We ran DD-r²SCAN on the Sn–H complex (Sn_Ga–H_i) in gallium nitride (GaN) (in its lowest form at each charge) (remark: the pair may not be bound; not checked against measurements) and found that its lowest principal value of the elastic dipole (positive if it expands the crystal) (charge +2, Fermi level at the valence band top) is 10.7 eV, its middle principal value of the elastic dipole (positive if it expands the crystal) (charge +2, Fermi level at the valence band top) is 14.2 eV and its highest principal value of the elastic dipole (positive if it expands the crystal) (charge +2, Fermi level at the valence band top) is 18.4 eV. When a Zn-on-B substitution in c-boron nitride (0 charge state, S = 1/2, near-C3v symmetry) is calculated with PBEsol on HSE06 geometries, the net spin on all the B atoms is 0.04 electrons, the net spin on all the N atoms is 0.87 electrons and the net spin on all the Zn atoms is 0.08 electrons. When Al-Sb bond breaking by acid hydrolysis (H3O⁺, aqueous) in the AlCl2(H2O)-SbH2 cluster model of AlSb (3 further explicit waters, etchant at 1 mol/L, hydrolysis) is calculated with LC-ωPBE-D3(BJ)/SMD//B3LYP-D4 (remark: this method missed its lab check; includes the metal's uptake of water; the metal may hold too few waters), the Gibbs energy of the reactant complex relative to the separated reactants (25 °C) is 23.5 kJ/mol, the Gibbs energy of the transition state relative to the separated reactants (Al-Sb breaks and H transfer, 25 °C) is 36.3 kJ/mol and the Gibbs energy of the product complex relative to the separated reactants (25 °C) is -85.2 kJ/mol. When Ag on the Sn site (AgSn) in rutile tin dioxide (charge -1, spin 1, about D2h symmetry, nucleus: O with 3 Sn at 2.04 to 2.08 Å, 4.69 Å from the atom with the most spin, mean of 2 alike) is calculated with r²SCAN on HSE06 geometries (remark: in a test radical the isotropic part was over 25% off the all-electron value), the isotropic ¹⁷O hyperfine coupling a is -7.12 MHz and the axial ¹⁷O hyperfine coupling b (A∥ = a + 2b) is -1.56 MHz. We ran rev-vdW-DF2 on IrCl(CO)3 adsorbed on Si-terminated IrSi(011) (axes b < a < c) precovered with 10.2 H per nm² (1.57 nm² cell) (remark: the layer rearranges into a higher form than its reference, and a lower one may exist) and found that its net Bader charge on the adsorbate is -1.08 e, its work function change on adsorption is 0.02 eV and its highest harmonic wavenumber of the adsorbate is 2037 cm-1. When the La–Ta complex (LaHf–TaHf) in ferroelectric orthorhombic hafnium oxide (charge +1, spin 1/2, about C1 symmetry, nucleus: Ta with 7 O at 1.93 to 2.24 Å, part of the defect, 5.1 Å from the atom with the most spin) is calculated with DD-PBE0 on HSE06 geometries (remark: a lower, rearranged state exists; the electron may be partly the host's own), the net spin on the atom (in its Voronoi cell) is 0.000 electrons. When an O atom (bonded to 3 In and 1 Zn; 3.71 Å from the defect) at interstitial H (charge -1; as H on metal; nearest metals Zn at 1.7 Å, In at 1.9 Å, In at 2.7 Å, In at 3.3 Å and Ga at 3.3 Å) in a-InGaZnO (In:Ga:Zn = 5:1:3) is calculated with LAK on r²SCAN geometries (remark: such values missed their lab check; a learned potential made the glass; usually not the lowest form at this charge), the quadrupole coupling C_Q of ¹⁷O is 1.65 MHz. We ran r2SCAN on La-substituted polar orthorhombic HfO2 with La on 12.5% of cation sites and 3.12% of the O sites vacant to compensate it (clamped to the polar phase's (111) plane at 0% biaxial strain, in its own lowest orientation, one quasi-random Hf28La4O62 cell) (remark: not checked against measurements) and found that its energy relative to the polar Pca21 film is 0.3 meV per formula unit. When the band of the Si-Cl stretch of Cl bonded to Si (mixed with the motion of the slab's own bonds; 3 modes per cell) at the reacting site after the step SiH2Cl2(g) → SiH2Cl* + Cl* (at two bonded surface atoms (bare Si and bare Si)) on otherwise H-covered Si(110) (1.3 nm² cell) is calculated with PBEsol (remark: the product may have lower forms), the harmonic wavenumber (intensity-weighted mean) is 522 cm-1. When interstitial H near the interface of SiO2 on GaN(1-100) (3.3 Å into the amorphous SiO2 from interface 1, bonded to 1 O at charge +1, bonded to 1 Si at charge -1) is calculated with HSE06 (remark: one site in one model; this method missed its lab check), the isotropic H-1 hyperfine coupling of the atom with the most spin (charge state 0) is 1459.8 MHz. We ran r²SCAN+rVV10 on a surface W atom (bonded to 10 W, and to Cl and Si of the adsorbate; 0.1 Å above the adsorbate-free surface's top heavy atom; one of 2 alike) beside the adsorbed product of the step SiCl4 → SiCl3* + Cl* on bare W(110) (coverage 0.88 per nm²) (remark: the product may have lower forms) and found that its shortest bond length W-W is 2.69 Å, its longest bond length W-W is 3.22 Å, its bond length W-Cl (to the adsorbate) is 2.62 Å and its bond length W-Si (to the adsorbate) is 3.04 Å. We ran r²SCAN+rVV10 on the reaction In(tfac)3* → In vacancy + In(tfac)3(g) (tfac = trifluoroacetylacetonate) at a top In atom (originally bonded to 3 O and 3 F) on F-terminated bixbyite In2O3(111) (3.4 F nm⁻²) (1.78 nm² cell) (remark: not checked against measurements; a state may be metastable) and found that its desorption energy of the etch product is 3.07 eV. When an O atom (bonded to 2 In and 2 Zn; 3.22 Å from the defect) at an O vacancy holding one H (charge -1; as H on metal; the missing O was bonded to 1 Ga and 3 Zn; nearest metals Ga at 1.8 Å, Zn at 1.9 Å, Zn at 2.5 Å, Zn at 2.9 Å and Zn at 3.3 Å) in a-InGaZnO (In:Ga:Zn = 2:1:3) is calculated with HSE06 on r²SCAN geometries (remark: such values missed their lab check; a learned potential made the glass; it may ionize in a larger cell; metals trap two of the electrons, and in HSE06 such forms are almost never as stable as charge +1), the quadrupole coupling C_Q of ¹⁷O is 2.94 MHz. When attack by two HF(aq) on the SiN_x model cluster Si(OH)3-NHSi(OH)3 with rupture of the Si–N bond (3 further explicit waters, etchant at 1 mol/L, its parts already together, associative path) is calculated with PBE0-D3(BJ)/SMD//B3LYP-D4 (remark: this method missed its lab check; the change with temperature is unreliable; ωB97M-V's Si-N barriers are far below those from measured etch rates), the log10 of the Eyring rate per bond in s⁻¹ (80 °C, 1 mol/L of preassociated etchant) is 5.6. When In on Ga's site next to interstitial H in beta-Ga2O3 (C2/m) (charge +1, on the Ga site with 6 O at 1.94 to 2.07 Å) is calculated with r2SCAN, the Bader charge of O (one atom 0.9 Å from the defect's centre) is -1.33 e, the Bader charge of O (one atom 2.3 Å from the defect's centre) is -1.31 e, the Bader charge of Ga (one atom 2.4 Å from the defect's centre) is 2.00 e, the Bader charge of O (one atom 2.4 Å from the defect's centre) is -1.30 e, the Bader charge of Ga (one atom 2.6 Å from the defect's centre) is 1.91 e and the Bader charge of O (one atom 2.7 Å from the defect's centre) is -1.29 e. We ran RPBE//rev-vdW-DF2 on SiF3CH3(ads) → CH3(ads) + SiF3(ads) on Mo/Si-terminated t-MoSi2(110) (remark: DFT didn't follow the whole path; the reactant is unbound in this method, so this means little) and found that its activation barrier from the adsorbed reactant is 1.27 eV. When the gas-phase abstraction by Cl from the nickel complex Ni(tmeda)Cl2, yielding Ni(CH3N(CH3)CH2CHN(CH3)CH3)Cl2 and HCl (tmeda: tetramethylethylenediamine) is calculated with ωB97X-D3(BJ), the Cl-H distance (new bond in the second product) is 1.28 Å, the Cl-H Mayer bond order (new bond in the second product) is 0.99 and the Hirshfeld charge on the Cl in the second product is -0.13 e. When an O atom (bonded to C and Ti; accepting 2 H bonds from O; one of 4 alike) of intact adsorbed Ti(OiPr)4 on hydroxylated α-Al2O3(0001) slab carrying 15.3 bridging OH groups per square nanometer of surface (coverage 0.73 per nm²) is calculated with r²SCAN ΔSCF on r²SCAN+rVV10 geometries (remark: not checked against measurements), the initial-state part of the O 1s shift (relative to O bonded to C and Ti in gaseous Ti(OiPr)4) is 0.13 eV. We ran HISS on an As vacancy complexed with F near the interface of coherently strained In0.5Ga0.5As on InP(001) (0.8 Å into the In0.5Ga0.5As from interface 1) (remark: one site in one model; its depth differs with its charge; the same calculation in HSE06 missed its lab check) and found that its transition level above valence band of In0.5Ga0.5As (+2/0) is 0.42 eV. When an N vacancy near the interface of pseudomorphic Al0.25Ga0.75N on GaN(0001) (1.6 Å into the GaN from interface 1, the Ga face, (0001), of GaN against Al0.25Ga0.75N, total charge +1, reaction: the N vacancy + H2 → 2 H on its cations) is calculated with HISS (remark: one path at one site in one model; not checked against measurements), the forward barrier is 0.17 eV, the reverse barrier is 2.20 eV and the reaction energy (final less initial state) is -2.02 eV. We ran r2SCAN on a Zn atom (bonded to 4 O at 1.87 to 2.09 Å) in a-InGaZnO (In:Ga:Zn = 1:4:1) (defect-free, quenched sample 5) (remark: such values missed their lab check; a learned potential made the glass) and found that its quadrupole coupling C_Q of ⁶⁷Zn is 25.9 MHz and its field-gradient asymmetry η is 0.62. When gaseous IrH(CH3O)Cl3 is calculated with ωB97X-D3(BJ), the dipole moment is 3.41 D. We ran ωB97M-V/SMD//B3LYP-D4 on the second transition state in the aqueous cleavage of the Si-H bond of Si(SiH3)(SnH3)(OH)-H (a cluster model of SiGeSn) by F⁻ (3 further explicit waters, etchant at 1 mol/L, associative path; at this point: Si-H breaks and 3 H transfers) and found that its Si-H Wiberg bond order (bond to the leaving group) is 0.19, its intrinsic atomic orbital charge on the central Si is 1.01 e and its intrinsic atomic orbital charge on the leaving H is -0.29 e. We ran HSE06 on r²SCAN geometries on an In atom (bonded to 5 O; 3.79 Å from the defect) at an O vacancy (charge 0; the missing O was bonded to 3 In; nearest metals In at 1.6 Å, In at 1.8 Å, In at 2.3 Å, Ga at 3.6 Å and In at 3.8 Å) in amorphous oxide of In and Ga in the atomic ratio 3:1 (remark: such values missed their lab check, which had only other elements; a learned potential made the glass) and found that its quadrupole coupling C_Q of ¹¹⁵In is -318 MHz.